{"formula": "CuCo₂As₂O₈", "sg": "P1", "xc": "PBE+U", "maximum local spin moment [Bohr magnetons]": 2.750}
{"formula": "VPbO₄", "sg": "Cmmm", "case": "on the lattice of VSnO4", "xc": "DFT-PBEsol", "maximum local spin moment [Bohr magnetons]": 0.865}
{"formula": "TiAlSc₂O₆", "sg": "R32", "xc": "SCAN", "maximum local spin moment [Bohr magnetons]": 0.781}
{"formula": "LaBiFe2O6", "sg": "R3", "case": "spins alternating (0001) planes", "xc": "DFT (LDA)", "maximum local spin moment [Bohr magnetons]": 3.770}
{"formula": "CdMn₂ZnTe₄", "sg": "Cm", "case": "+2% biaxial strain in the (001) plane, other dimensions held", "xc": "DFT-PBE", "maximum local spin moment [Bohr magnetons]": 4.825}
{"formula": "KMgNiO₆I", "sg": "P312", "case": "+3.6% biaxial strain in the (0001) plane, other dimensions held", "xc": "PBEsol+U", "maximum local spin moment [Bohr magnetons]": 1.721}
{"formula": "H₄CoO₂Cl₂", "sg": "Immm", "xc": "AM05", "maximum local spin moment [Bohr magnetons]": 2.521, "measured": "H4CoO2Cl2 (C2/m): ordered moment = 3.3 μB (for Co)"}
{"formula": "Ca₂VGe₂O₈", "sg": "P4bm", "xc": "DFT-r2SCAN", "maximum local spin moment [Bohr magnetons]": 1.020}